DFT results

ZrMoN2 [P-6] / PBEsol (remark: doubtful) / ρ(300 K) 40.3 uOhm cm
Mg3Ir2Ag [P4/mmm] / r2SCAN / ρ(300 K) 6.2 uOhm cm
BaZrPt [P4/nmm] / PBEsol / ρ(300 K) 32.9 uOhm cm
Heusler Pd2InMg / r2SCAN / ρ(300 K) 6.1 uOhm cm
TaNb2Mo5 [I4/mmm] / r2SCAN / ρ(300 K) 4.7 uOhm cm
VHf2NbC4 [Cmmm], on the lattice of VTa2NbC4 / PBEsol / ρ(300 K) 29.9 uOhm cm
Co3PtSi4 [R3] / PBEsol / ρ(300 K) 41.2 uOhm cm
TaVC [P31m] / r2SCAN / ρ(300 K) 35.2 uOhm cm
SrGa2 [P6/mmm] / PBEsol / ρ(300 K) 31.5 uOhm cm
CaZn2GaSi [I-4m2] / r2SCAN / ρ(300 K) 15.7 uOhm cm
VRh2Pt [Ama2] / r2SCAN / ρ(300 K) 31.3 uOhm cm
TiHfNbIr [F-43m] / PBEsol / ρ(300 K) 19.0 uOhm cm
LaScS2 [R-3m], on the lattice of LaYS2 / r2SCAN / ρ(300 K) 38.9 uOhm cm
TaAg2In [P4mm] / r2SCAN / ρ(300 K) 16.5 uOhm cm
Mg2PtPd [I4/mmm] / r2SCAN / ρ(300 K) 3.1 uOhm cm
Au2LiZn4 [R-3m] / PBEsol / ρ(300 K) 9.0 uOhm cm